Calculated properties

With PBEsol ΔSCF on r2SCAN+rVV10 geometries, we obtain for a surface Mo atom (bonded to 10 Mo, and to C of the adsorbate; level with the adsorbate-free surface's top heavy atom; one of 2 alike) beside intact adsorbed pyridine on adsorbate-free Mo (110) facet (surface coverage 0.89 nm⁻²) (remark: its lab check passed, but had no case like this) a Mo 3d5/2 BE (vs. E_F, one-point calibration to experiment) of 227.67 eV and a Mo 3d5/2 binding energy shift relative to the substrate peak of -0.22 eV.